Simulation summary

At the r²SCAN+rVV10 level, isolated Cs atom on defective free-standing ML 1T-HfSe₂ (one V_Se, upper Se sublayer) (at the highest point of the minimum-energy path through the sheet) (remark: the spin state depends on the k-mesh) shows a Hirshfeld moment on Cs of 0.00 μ_B and a total spin magnetic moment of 1 μ_B.